Simulation summary

(10-10) LaCl3 surface, reaction La(HCOO)* + Cl* + HCOOH(g) → La(HCOO)2* + HCl(g) at a top La atom (originally bonded to 8 Cl), 1.96 nm² cell / rev-vdW-DF2//r2SCAN+rVV10 (remark: not checked against measurements) / ΔE_uptake of the ligand -0.06 eV
F on O's site in amorphous In-Zn oxide (In:Zn = 2:1), at an O site originally bonded to Zn at 1.96 Å, Zn at 2.04 Å, In at 2.13 Å, In at 2.20 Å / HISS (remark: a learned potential made the glass; not checked against measurements; one site in one model) / Fermi level, counted upwards from the conduction band minimum, at which the ion takes two electrons and parts into a neutral O vacancy and a distant ion (charge +1) 0.56 eV
tungsten deposition via WCl6(g) + 3 H2(g) → W(s) + 6 HCl(g) / optB88-vdW//rev-vdW-DF2 (remark: this method missed its lab check, putting depositions too far uphill) / ΔE_rxn (electronic) 1.68 eV / Gibbs free energy of reaction at 200 °C and 1 bar partial pressure of each gas 0.11 eV / Gibbs free energy of reaction at 300 °C and 1 bar partial pressure of each gas -0.22 eV / Gibbs free energy of reaction at 400 °C and 1 bar partial pressure of each gas -0.54 eV
a single Na adatom on bare Ge(100), with buckled dimers (p(2×2)) / HSE06//r2SCAN+rVV10 (remark: the same calculation in r2SCAN+rVV10 missed its lab check on barriers; it lies within the top layers, so is no ordinary adatom; may depend on the cell and k-mesh) / minimum activation energy for surface diffusion by hopping 0.050 eV / adatom migration barrier for hopping in the second most favourable direction 0.202 eV
Si0.5Ge0.5(100)-(2×1) with one H on each dimer atom, then O added at 13.1 per nm², recoil ejection of SiO from the surface, kick along the outward normal to the group SiO as a whole with ligands that it shared with its neighbours, which has 3 Si-O and 1 O-Si bonds to the surface and whose Si lies 4.83 Å below the highest atom, 1.22 nm² cell at 0 K / r2SCAN molecular dynamics (remark: not checked against measurements; it passes close to another atom; the threshold for a recoil of one of its atoms alone could be quite different) / min. recoil energy required for ejection 21.8 eV / ratio of threshold recoil energy to frozen-atom removal energy 1.38
a-SiOCN containing 11 at.% H (Si40O40N18C10H14 cell), reaction Si-O + HBr → Si-Br + H-O of one molecule with one Si-O bond, at one 1.64 Å bond picked as typical, with the attacked Si bonded to 2 O and 2 C, and the leaving O to 2 Si at an angle of 120° to the bond, in the product / r2SCAN+rVV10 (remark: the glass is a bond-switching model) / separation between the Si under attack and the departing O 4.09 Å / distance between the attacked Si and the Br of the molecule 2.28 Å / interatomic distance between the reacting molecule's Br and the migrating H 3.83 Å / internuclear distance r from the migrating H to the leaving-group O 0.97 Å
amorphous In-Ga-Zn-O (In:Ga:Zn = 3:1:1), O atom (bonded to 4 In; 3.92 Å from the defect) at an O vacancy holding two H (charge +2; as one H on metal and a hydroxyl; the missing O was bonded to 2 In and 1 Ga; nearest metals Ga at 1.7 Å, In at 2.3 Å, In at 2.9 Å, In at 3.3 Å and Zn at 3.4 Å) / r2SCAN (remark: not checked against measurements; a learned potential made the glass; includes a lasting rearrangement of the glass; without the cell's charged background, about 0.2 eV higher per unit of positive charge; with the core hole its sign may differ) / O 1s binding energy shift in the initial-state approximation, relative to the O mean in the pristine film 0.35 eV / initial-state ΔBE(O 1s) vs. the same atom without the defect 0.22 eV
a single Ir adatom on monolayer WSe2 under 3% of biaxial tension / transition-state theory on PBEsol with r2SCAN+rVV10's prefactor (remark: the same calculation in r2SCAN+rVV10 missed its lab check on barriers) / site-to-site jump frequency per path along the easiest direction at 25 °C 1e-14 s⁻¹ / site-to-site jump frequency per path along the easiest direction at 100 °C 2.8e-09 s⁻¹ / site-to-site jump frequency per path along the easiest direction at 250 °C 0.0046 s⁻¹ / site-to-site jump frequency per path along the easiest direction at 400 °C 13 s⁻¹
zinc diffusion along the Σ5 (210)[001] symmetric tilt grain boundary in fcc rhodium / r2SCAN (remark: this method missed its lab check) / Zn_Rh–V_Rh pair migration barrier along [001] 1.18 eV / Zn_Rh–V_Rh pair migration barrier along [1-20] 1.44 eV / Zn interstitial/interstitialcy migration energy, [001] direction 1.23 eV / Zn interstitial/interstitialcy migration energy, [1-20] direction 1.69 eV
fluorinated monoclinic ZrO2(-111), with 18.0 F per nm², ligand transfer F* + In(CH3)3 → CH3* + InF(CH3)2, which hands CH3 to a top Zr atom (originally bonded to 5 F and 3 O), 1.33 nm² cell / HSE06-D3(BJ)//r2SCAN+rVV10 (remark: not checked against measurements; the starting site has a lower form; the surface is metastable, as it has a lower form) / adsorption energy of the unreacted molecule (negative = exothermic) -0.69 eV / energy of the separated products relative to the separated reactants 0.96 eV / energy of the adsorbed products relative to the separated reactants, before desorption -0.40 eV / E_des(product) 1.36 eV
ordered Hf0.5Zr0.5O2 (space group Pc), lanthanum on the hafnium site paired with hydrogen in an interstitial position, polar orthorhombic phase, Hf and Zr in alternate (001) planes, charge +1, spin 1/2, about C1 symmetry, nucleus: Hf with 7 O at 2.03 to 2.25 Å, 2.09 Å from the atom with the most spin / DD-PBE0 on HSE06 geometries (remark: a lower, rearranged state exists) / atomic spin population (Voronoi partitioning) -0.012 electrons
zinc blende AlN with Ga on 8.33% of the cation sites and Gd on 8.33% of the cation sites, stress-free, one quasi-random Al40Ga4Gd4N48 cell / LDA (remark: not checked against measurements) / energy relative to the wurtzite phase 46.5 meV per formula unit
c-Si, substitutional gallium dopant paired with a substitutional indium dopant, net spin 1 μB at charge -1 and 0 μB at charge -2 / HISS (remark: the pair isn't bound at some charges; such values missed their lab check) / E(q = -1, Req of q = -2) − E(q = -1, Req of q = -1) 0.20 eV / Huang–Rhys factor for lattice relaxation after the charge-state change -2 → -1, evaluated in charge state -1 8.7 / effective vibrational quantum ħΩ at charge -1 along the generalized coordinate Q between charge states -1 and -2 23 meV / E(q = -2, Req of q = -1) − E(q = -2, Req of q = -2) 0.21 eV / Huang–Rhys factor for lattice relaxation after the charge-state change -1 → -2, evaluated in charge state -2 7.9 / effective vibrational quantum ħΩ at charge -2 along the generalized coordinate Q between charge states -1 and -2 26 meV
monoclinic HfO2 (space group P21/c), aluminum on the hafnium site paired with lanthanum on the hafnium site, charge -1, spin 1/2, about C1 symmetry, nucleus: Hf with 7 O at 2.02 to 2.32 Å, 2.13 Å from the atom with the most spin / HSE06 (remark: this charge is never the stable one; the isotropic part lacks core polarization) / isotropic hyperfine coupling constant of ¹⁷⁷Hf -23.6 MHz / ¹⁷⁷Hf anisotropic hyperfine parameter b (A∥ = a + 2b) -0.72 MHz
polar Pca2_1 ZrO2(001) slab between the (110) faces of two molybdenum electrodes shorted together, 8 cation planes thick, bcc Mo strained to fit the film, abrupt single-domain model, polarization counted from cubic fluorite, with 1/2 H added for each outermost cation at its top interface / r2SCAN+rVV10 (remark: not checked against measurements; such voltages were far off in lab checks, mostly with the wrong sign) / Vbi at D = 0 (top electron barrier minus bottom) 0.03 V
C2H2 adsorbed on Al/Cu-terminated η2-CuAl(001) (axes b < c < a) / detailed balance with unit sticking on optB88-vdW//rev-vdW-DF2 (remark: the same calculation in rev-vdW-DF2 missed its lab check on binding energies) / log10 k_des (s⁻¹) at 200 °C -5.9 / log10 k_des (s⁻¹) at 300 °C -2.0 / log10 k_des (s⁻¹) at 400 °C 0.7